First-principles data

SnMgLi2Se4 in Pc, no. 7 by r2SCAN -> density 3.798 g/cm³, mean distance to the nearest neighbour 2.539 Å, lattice constant a 6.792 Å, lattice constant b 7.202 Å, lattice constant c 10.82 Å, β of the conventional cell 128.7 ° [lab value: SnMgLi2Se4 (orthorhombic): density 3.867 g/cm³ (calculated from X-ray cell)]